With SevenNet-l3i5 (machine-learned potential), we obtain for a neutral cobalt vacancy in tetragonal strontium cobalt nitride (SrCo$_{2}$N$_{2}$) in I4/mcm, No. 140 (30-atom cell, μ$_{i}$ = μ$_{i}$(pure element)) an E$_{f}$ of 0.4 eV.

Calculations on the (100) surface of CaHfIr in P4/nmm (11.2 Å film) with PET-OMat-S (machine-learned potential) yield a surface energy per unit area of 1.1 J m-2.

With DFT-PBEsol, we obtain for trigonal potassium thallium gold telluride (KTlAu$_{2}$Te$_{2}$) in P$\bar{3}$m1, No. 164 an elastic tensor component C$_{33}$ of 28.95 GPa, an elastic tensor component C$_{44}$ of 12.49 GPa, an isotropic Poisson ratio (VRH) of 0.316, an aggregate compressional wave velocity V$_{P}$ of 2.571 km/s, a transverse sound velocity v$_{t}$ of the polycrystalline aggregate of 1.332 km/s and a Debye temperature (elastic) of 143.5 K.

Calculations on a cerium dopant on a vanadium site in tetragonal lanthanum vanadate (1 in every 6 substituted) with hybrid DFT (HSE06) (remark: doubtful) yield a net spin magnetic moment per cell of 0.500 Bohr magnetons and a maximum spin magnetic moment on a single atom of 0.099 Bohr magnetons.

With HSEsol, we obtain for a thin film exposing the (110) face of Zr$_{2}$TaFe intermetallic (thickness ~9 Å, Ru replacing the outermost Fe atoms) a work function Φ of 4.2 eV.

Calculations on orthorhombic hafnium tungsten oxide (HfWO$_{4}$) in Cmmm, No. 65 with rev-vdW-DF2 yield a DOS within ~0.2 eV of E$_{F}$ of 0.755 states/eV per atom.

With r²SCAN+D3(BJ), we obtain for the (010) surface of Ag2CdSiSeTe3 in Cm (17.5 Å film) a CBM depth below vacuum of 4.4 eV.

Calculations on a neutral As-on-Rh antisite (4-fold site) in SrRh6SbAs3 in P-6m2 (33-atom cell) with DFT-PBEsol yield a DOS within ~0.4 eV of E$_{F}$ of 0.501 states/eV per atom.

With DFT-PBEsol, we obtain for tetragonal CoPtNi$_{2}$Al$_{2}$ intermetallic in P4mm, No. 99 a bulk modulus K of 198 GPa.

With TM, we obtain for neutral yttrium on the bismuth site in tetragonal Y$_{2}$Ge$_{2}$Bi in P4/mbm, No. 127 (30 atoms per supercell) a DOS within ~0.4 eV of E$_{F}$ of 0.530 states/eV per atom.

Calculations on a neutral Zr vacancy (site 1 of 2) in Hf3Zr2S9Se in P3m1 (45-atom cell) with r²SCAN+D3(BJ) yield an average outward movement of the atoms coordinating the defect site of -0.239 angstrom and a displacement d$_{max}$ of the most displaced host atom of 1.023 angstrom.

With rVV10, we obtain for an iodine dopant on a tellurium site (site 2 of 3) in trigonal Pt$_{2}$Ti$_{2}$Se$_{5}$Te$_{3}$ in P3m1, No. 156 (1 in every 9 substituted) a DOS within ~0.4 eV of E$_{F}$ of 0.599 states/eV per atom, a spin polarization around the Fermi energy of 5.61 %, a net spin magnetic moment per cell of 0.404 Bohr magnetons and a maximum spin magnetic moment on a single atom of 0.135 Bohr magnetons.